DFT results

Calculations on O substituting for F (next to 4 Rb) in Rb3PdF5 [P4/mbm] (1 in 20) with SevenNet-0+D3(BJ) (machine-learned potential) yield a substitution energy of 4.05 eV.
Calculations on a Sn substitutional on P in Ga₄NP₂As [P-4m2, No. 115] (1 out of 8) with PET-OMat-S+D3(BJ) (machine-learned potential) yield a substitution energy of 2.24 eV.
Calculations on a Pt substitutional on Fe in ScFeCo₂Sb₂ [Pmn2₁, No. 31] (1 out of 4) with DFT (r2SCAN) yield a substitution energy of -0.06 eV.
With r²SCAN+rVV10, we obtain for a S substitutional on O (site 2 of 3) in Ag₆Mo₂O₇F₃Cl [P3m1, No. 156] (1 out of 14) (remark: doubtful: it includes the strain energy of another functional's geometry) a substitution energy of 1.81 eV.
Calculations on a Ru substitutional on Pd in TiPdGe [P31m, No. 157] (1 out of 9) with DFT (PBEsol) yield a substitution energy of 0.37 eV.
Calculations on an As substitutional on C (5-fold site) in rhombohedral Al₄C₃ [R-3m, No. 166] (1 out of 27) with r²SCAN+rVV10 yield a substitution energy of 3.13 eV.
With N12, we obtain for Hf at a substitutional site in rhombohedral Sb (1 out of 54) a substitution energy of 0.62 eV.
With r²SCAN+rVV10, we obtain for a Ta substitutional on W in W₂MoReS₈ [Imm2, No. 44] (1 out of 4) a substitution energy of -1.27 eV.
Calculations on a P substitutional on S in CaCu₂GeS₄ [I-42m, No. 121] (1 out of 16) with hybrid DFT (HSE06) (remark: doubtful: it includes the strain energy of another functional's geometry) yield a substitution energy of 1.89 eV.
Calculations on a Sb substitutional on Cr in Cr₂Ir [Fd-3m, No. 227] (1 out of 16) with LAK (remark: doubtful: it includes the strain energy of another functional's geometry) yield a substitution energy of 1.90 eV.
Calculations on a Hf substitutional on Zr in ZrIr₂In [P4/mmm, No. 123] (1 out of 8) with hybrid DFT (HSE06) yield a substitution energy of -0.10 eV.
With DFT (r2SCAN), we obtain for a Sn substitutional on In in Cd₂In₃AlO₈ [R-3m, No. 166] (1 out of 6) a substitution energy of 0.65 eV.
With DFT (PBEsol), we obtain for a Si substitutional on Sb in Ba₂NiSbO₆ [Fm-3m, No. 225] (1 out of 4) a substitution energy of -1.37 eV.
With hybrid DFT (HSE06), we obtain for a Bi substitutional on S (site 1 of 2) in Cu₂CdSiS₃Te [Cm, No. 8] (1 out of 12) a substitution energy of 2.67 eV.
Calculations on Ru at a substitutional site in hexagonal-diamond Ge (1 out of 48) with WC (remark: doubtful: it includes the strain energy of another functional's geometry) yield a substitution energy of 1.52 eV.
With hybrid DFT (HSE06), we obtain for a Zn substitutional on Cu in TiCoCuAl [F-43m, No. 216] (1 out of 8) a substitution energy of 0.12 eV.
With DFT (r2SCAN), we obtain for a Mg substitutional on vanadium in α-V₂O₅ (1 out of 8) (remark: doubtful: the cell's symmetry or starting geometry may have kept it from a lower structure) a substitution energy of 6.32 eV.
Calculations on Hf substituting for Sr in SrAl4O7 [C2/c] (1 in 4) with DFT (PBEsol) (remark: doubtful: two programs disagree under PBEsol) yield a substitution energy of 4.91 eV.
With DFT (r2SCAN), we obtain for In substituting for Ga in CsGaS3 [P21/c] (1 in 8) a substitution energy of 0.54 eV.
Calculations on Pt substituting for Ge in chalcopyrite ZnGeAs2 [I-42d] (1 in 8) with r²SCAN+rVV10 yield a substitution energy of 1.02 eV.
Calculations on a Cu substitutional on Mg in MgY₂Te₄ [I4₁/amd, No. 141] (1 out of 4) with DFT (r2SCAN) yield a substitution energy of 2.63 eV.
Calculations on a Zn substitutional on Cd (4-fold site) in Cd₂OS [Pnma, No. 62] (1 out of 16) with hybrid DFT (HSE06) (remark: doubtful: it includes the strain energy of another functional's geometry) yield a substitution energy of -0.72 eV.
Calculations on Bi substituting for Ru in BaSrRu2O6 [I-42m] (1 in 6) with MACE-MPA-0 (machine-learned potential) yield a substitution energy of -0.26 eV.
With DFT-LDA, we obtain for a Cl substitutional on Br in CuGaBr₄ [I-4, No. 82] (1 out of 20) (remark: doubtful: it includes the strain energy of another functional's geometry) a substitution energy of -0.17 eV.
With LAK, we obtain for a Ru substitutional on Mg in wolframite-type MgMoO₄ (1 out of 4) (remark: doubtful: it includes the strain energy of another functional's geometry) a substitution energy of 4.94 eV.
With r²SCAN+SOC, we obtain for Ti substituting for Nb in Nb2PdSi2 [P4/mbm] (1 in 12) (remark: doubtful: it includes the strain energy of another functional's geometry) a substitution energy of -0.50 eV.
With r²SCAN+rVV10, we obtain for Hf substituting for Lu in La2YLuO6 [P21/c] (1 in 4) a substitution energy of 1.87 eV.
With DFT (r2SCAN), we obtain for a Ni substitutional on Ge in beta-MoGe₂ [I4/mmm, No. 139] (1 out of 18) a substitution energy of 1.17 eV.
With hybrid DFT (HSE06), we obtain for a Mo substitutional on Hf in ordered Hf₀.₂Zr₀.₈Zn [P4/mmm, No. 123] (1 out of 4) (remark: doubtful: it includes the strain energy of another functional's geometry) a substitution energy of 1.77 eV.
With SevenNet-l3i5 (machine-learned potential), we obtain for O substituting for N in Zr2N2S [P-3m1] (1 in 12) a substitution energy of -2.51 eV.
Calculations on a Cl substitutional on S (next to 4 Mg) in Mg₃Cd₃S₂Se₄ [P3m1, No. 156] (1 out of 8) with LAK (remark: doubtful: it includes the strain energy of another functional's geometry) yield a substitution energy of 1.34 eV.
Calculations on a Ti substitutional on Zr in orthorhombic PbZrO₃ (1 out of 8) with N12 (remark: doubtful: it includes the strain energy of another functional's geometry) yield a substitution energy of 1.28 eV.